{"formula": "TiN (100), bare", "case": "reaction [C6H6N]* + TiI4 → I* + [C6H6N]TiI3* at a full inhibitor layer of aniline (bound by aniline → C6H6N* + ½ H2; 4.5 per nm²), less one molecule per cell,, 1.78 nm² cell, gas at 10 Pa", "xc": "transition-state theory on optB88-vdW//r2SCAN+rVV10", "remark": "not checked against measurements; a product has no bond to the surface, and might desorb; other bonds change too; the product can fall back, so it assumes a further step that takes 1 s; with estimated vibrations", "log10(r_net / s⁻¹) per site at 250 °C, competing reactions neglected": -6.3, "log10(r_net / s⁻¹) per site at 400 °C, competing reactions neglected": -8.0, "log10(r_net / s⁻¹) per site at 550 °C, competing reactions neglected": -9.0}
{"formula": "amorphous HfO2 with 6.7 OH per nm²", "case": "H2O adsorbed on a full inhibitor layer of 1-octanethiol (bound by OctSH + OH* → C8H17S* + H2O; 4.2 per nm²), 1.19 nm² cell, gas at 10 Pa", "xc": "transition-state theory on optB88-vdW//r2SCAN+rVV10", "remark": "r2SCAN+rVV10 missed its lab check on layers' densities and losses; one patch of a glass that a learned potential made", "log10 θ_eq of the intact molecule at 250 °C, neglecting reactions": -2.7}